Simulation summary

Within OFR2, LaCu<sub>2</sub>InO<sub>4</sub> (space group #164) is found to have a V/N of 15.9 Å³/atom.
BeZn<sub>2</sub>HgTe<sub>4</sub> (space group #111) was studied in PET-OMat-S (machine-learned potential) (remark: without LO-TO splitting), where its highest phonon wavenumber at q = 0 (without LO–TO splitting) equals 400 cm-1.